Computed values

## Co4CuAgAl2 (Cmmm, #65), +3% biaxial strain parallel to (001)
PET-OMat-S (machine-learned potential) results
E(ε) − E(0): 13.57 meV/atom
average in-plane stress (tensile positive): 5.865 GPa

## KNaS (Pnma)
HSE06 hybrid DFT results
computed Eg^dir: 2.554 eV

## Cs2CaCd2S4 (C2/m), +2.4% uniaxial strain along [100]
HSE06 hybrid DFT results
computed Eg^dir: 3.005 eV

## ordered HgSe0.4Te0.6 (R3m, #160)
Stillinger-Weber (force field) results
B0: 46 GPa

## Ac3LuO4Se2 (Cm, #8)
HSE12s results
computed energy gap: 3.10 eV

## Cu2Sn (P4/nmm, #129)
r2SCAN meta-GGA results
formation energy from the elements: 0.04 eV per atom

## Sr3CuAg2As3 (R32, #155), -1% biaxial strain parallel to (10-10)
r2SCAN meta-GGA results
lattice constant c: 12.97 Å
crystallographic density Dx: 5.892 g/cm3
average nearest-neighbor distance: 2.731 Å
smallest first-neighbour distance of arsenic: 2.393 Å
maximum distance from As to its first-shell neighbors: 2.605 Å
strain perpendicular to the (10-10) plane: 0.520 %

## zinc germanium diarsenide (ZnGeAs2) (P-4m2, #115)
v2-sregTM results
DOS near EF (about ±0.2 eV): 0.040 states/eV per atom

## Sc2SbTe (R-3m, #166)
r2SCAN meta-GGA results
crystallographic density Dx: 5.512 g/cm3
average nearest-neighbor distance: 2.920 Å
cell length a: 4.160 Å
lattice constant c: 20.46 Å
average distance from the Te site to its 6 nearest neighbors: 2.999 Å

## Na2MgSiSe4 (I-42m, #121)
DFT (PBEsol) results
formation energy from the elements: -0.94 eV per atom

## Al2B3As3Sb2 (Imm2, #44), pressurized to 16 GPa
HSE12s results
computed energy gap: 0.00 eV

## ordered Cd0.5Mg0.5S (Pmn21, #31), +2.4% [001] uniaxial strain
r2SCAN meta-GGA results
maximum distance from S to its first-shell neighbors: 2.552 Å
mean lateral strain ε_lat: -0.986 %

## B2NP (R3m, #160), +1.5% biaxial strain parallel to (10-10)
WC results
E(ε) − E(0): 6.744 meV/atom
average in-plane stress (tensile positive): 7.866 GPa

## Zr3TaC2N2 (R-3m), +1.5% biaxial strain in the (0001) plane
r2SCAN+D3(BJ)-ATM results
DOS near EF (about ±0.2 eV): 0.296 states/eV per atom
E(ε) − E(0): 8.694 meV/atom
average in-plane stress (tensile positive): 7.689 GPa

## WCo3Al2 (P4/mmm, #123), +1.5% biaxial strain parallel to (001)
r2SCAN meta-GGA results
computed energy gap: 0.00 eV

## KRbCa2AsSb (P4mm)
HSE06 hybrid DFT results
computed energy gap: 2.02 eV

## TiAl2 (P6222, #180), lattice fixed to that of TiSi2
r2SCAN meta-GGA results
DOS near EF (about ±0.2 eV): 1.161 states/eV per atom

## MgCoO2 (P4/mmm, #123)
HSE06 hybrid DFT results
remark: not the ground state
maximum spin magnetic moment on a single atom: 2.723 Bohr magnetons

## InGa2AlO6 (R-3)
r2SCAN meta-GGA results
remark: doubtful
c-axis κ_lat at 300 K: 6.906 W/(m·K)

## Pt4Si3Ge (Pm)
vdW-DF-cx results
DOS near EF (about ±0.2 eV): 0.240 states/eV per atom

## Sn2SiC (Cm, #8)
optB86b-vdW results
DOS near EF (about ±0.4 eV): 0.157 states/eV per atom

## Ba2PtAgN (P4/mmm, #123)
WC results
formation energy from the elements: -0.65 eV per atom

## MgRh2Al (P4/mmm, #123)
BEEF-vdW results
remark: without LO-TO splitting
maximum zone-center phonon frequency (no LO-TO splitting): 336 cm^-1

## Cs2KNa3F6 (C2)
r2SCAN meta-GGA results
cell volume per atom: 18.7 Å3/atom